Simulation summary

compound	space group	theory	m_e* (DOS) [m₀]	effective density of states for electrons at T = 300 K [cm^-3]	energy separation to the next conduction band [eV]	hole mass [m₀]	m_h* (DOS) [m₀]	N_v at 300 K [cm^-3]
C14H13N3O2	P-1	r2SCAN+rVV10	9.2	7e+20	0.00	18	13	1.2e+21
BaGaAs	Cm	r2SCAN+rVV10	0.81	1.8e+19	0.54	0.65	0.69	1.4e+19